{"formula": "MgZnSe2", "sg": "R3m", "case": "Ga substituting for Zn, 1 in 7", "xc": "GGA-PBE", "substitutional energy [eV]": 1.13}
{"formula": "HfTaC2", "sg": "R-3m", "case": "Cl substituting for C, 1 in 14", "xc": "r²SCAN+D3(BJ)-ATM", "substitutional energy [eV]": 2.09}
{"formula": "monoclinic YNbO4", "sg": "P2/c", "case": "Sc substituting for Y, substituted fraction x = 1/4", "xc": "GGA-PBEsol", "substitutional energy [eV]": 0.97}
{"formula": "rhombohedral MgInAlO4", "sg": "R3m", "case": "Pb substituting for Al, substituted fraction x = 1/4", "xc": "GGA-PBEsol", "substitutional energy [eV]": 6.82}
{"formula": "post-perovskite CaIrO3", "case": "Ta substituting for Ir, substituted fraction x = 1/6", "xc": "PET-OMat-S (machine-learned potential)", "substitutional energy [eV]": -6.63}
{"formula": "trigonal La3YO6", "sg": "P3m1", "case": "N substituting for O (site 4 of 6), substituted fraction x = 1/18", "xc": "SevenNet-l3i5 (machine-learned potential)", "substitutional energy [eV]": 5.30}
{"formula": "rhombohedral Al5P3As2", "sg": "R3m", "case": "Sb substituting for As (site 1 of 2), substituted fraction x = 1/6", "xc": "revPBE+D3(BJ)", "remark": "doubtful: it includes the strain energy of another functional's geometry", "substitutional energy [eV]": 1.09}
{"formula": "Al2SiO5", "sg": "Pnnm", "case": "Zn substituting for Al (6-fold site), 1 in 8", "xc": "MACE-MPA-0 (machine-learned potential)", "substitutional energy [eV]": 5.26}
{"formula": "famatinite-type Cu3SbSe4", "case": "Ge substituting for Sb, substituted fraction x = 1/4", "xc": "SCAN", "remark": "doubtful: it includes the strain energy of another functional's geometry", "substitutional energy [eV]": -0.64}
{"formula": "trigonal WMoS2Se2", "sg": "P-3m1", "case": "Nb substituting for W, substituted fraction x = 1/6", "xc": "PBE+D3(BJ)", "substitutional energy [eV]": -0.90}
{"formula": "Sn2Ge3", "sg": "Cm", "case": "In substituting for Ge (site 6 of 6), 1 in 18", "xc": "GGA-PBEsol", "substitutional energy [eV]": 0.44}
{"formula": "orthorhombic ZrTiSi4", "sg": "Amm2", "case": "Hf substituting for Ti, substituted fraction x = 1/5", "xc": "PET-MAD-S 1.6 (machine-learned potential)", "substitutional energy [eV]": 0.02}
{"formula": "MoAlB MAB phase", "case": "Cd substituting for Al, substituted fraction x = 1/10", "xc": "MACE-MPA-0 (machine-learned potential)", "substitutional energy [eV]": 1.83}
{"formula": "Ge3Si3P4As2", "case": "S substituting for As (next to 2 Ge and 1 Si) in a sheet, 1 in 6", "xc": "PET-OMat-S (machine-learned potential)", "substitutional energy [eV]": -0.23}
{"formula": "trigonal Ga2InN3", "sg": "P3m1", "case": "Hg substituting for In, substituted fraction x = 1/4", "xc": "GGA-PBEsol", "substitutional energy [eV]": 3.06}
{"formula": "Cu3TeS3Cl", "sg": "R3m", "case": "Se substituting for Cl, 1 in 4", "xc": "LDA", "substitutional energy [eV]": 1.63}
{"formula": "rhombohedral KBiTe2", "sg": "R-3m", "case": "As substituting for Te, biaxial ε∥ = -0.8% on (0001), doping level 1/14", "xc": "MACE-MPA-0 (machine-learned potential)", "substitutional energy [eV]": 1.17}
{"formula": "WP", "sg": "I41md", "case": "Se substituting for P, 1 in 18", "xc": "SevenNet-0 (machine-learned potential)", "substitutional energy [eV]": 0.70}
{"formula": "trigonal HfTiS4", "sg": "P-3m1", "case": "Sc substituting for Ti, substituted fraction x = 1/4", "xc": "PET-OMat-S+D3(BJ) (machine-learned potential)", "substitutional energy [eV]": -0.48}
{"formula": "hexagonal BAs", "sg": "P63/mmc", "case": "Si substituting for As, substituted fraction x = 1/24", "xc": "rev-vdW-DF2", "substitutional energy [eV]": 0.54}
{"formula": "triclinic Ge2CSi7", "sg": "P1", "case": "Al substituting for Ge (site 2 of 2), substituted fraction x = 1/8", "xc": "BLYP", "remark": "doubtful: it includes the strain energy of another functional's geometry", "substitutional energy [eV]": 0.18}
{"formula": "beta-quartz BeF2", "case": "Au substituting for Be, substituted fraction x = 1/9", "xc": "GGA-PBE", "remark": "doubtful: it includes the strain energy of another functional's geometry", "substitutional energy [eV]": 8.11}
{"formula": "V2N3", "sg": "P-3m1", "case": "Mo substituting for V, 1 in 14", "xc": "r²SCAN", "substitutional energy [eV]": 1.24}
{"formula": "rhombohedral ScAlN2", "sg": "R-3m", "case": "S substituting for N, substituted fraction x = 1/14", "xc": "PET-OMat-S (machine-learned potential)", "substitutional energy [eV]": 2.26}